Computed values

1. ordered WTe1.25S0.75 (Cm, monoclinic): r²SCAN (remark: doubtful) electron effective mass 0.57 m_e